DFT results

HSE06 on r2SCAN+rVV10 geometries gives a free-standing (011) film of 5 cation layers cut from non-polar orthorhombic (Pbcn) ZrO2 (indexed on a 5.0 × 5.6 × 5.2 Å cell, bare) (remark: not checked against measurements; the Pbcn crystal isn't quite a minimum; it may have no barrier to the lower form; only metastable; the k-mesh can miss a band edge) a bulk-referenced electron affinity (average of the two surfaces) of 1.12 eV.
one-shot HSE06 on r2SCAN+rVV10 orbitals and geometries predicts that a freestanding (101)-oriented HfO2 thin film 4 cation layers thick, cut from the ferroelectric orthorhombic Pca2_1 phase (polar axis c, with 1 × (OH⁻ added on the positive face and H⁺ added on the negative face) per 36 Å² cell) (remark: not checked against measurements; sensitive to the arrangement of H; the k-mesh can miss a band edge) has a bulk-based EA of the positively polarized surface of 1.05 eV and an EA (bulk band edge, negative polar face) of 1.18 eV.
one-shot HSE06 on r2SCAN+rVV10 orbitals and geometries predicts that an unsupported (110) nanosheet comprising 8 cationic layers of m-Hf0.5Zr0.5O2 (P21/c) (Hf and Zr in alternate planes, at +1.5% biaxial strain, bare) (remark: not checked against measurements; the k-mesh can miss a band edge) has an E_vac − E_CBM(bulk) at the surface with the higher vacuum level of 1.37 eV and an EA (bulk band edge, lower-vacuum-level surface) of 1.34 eV.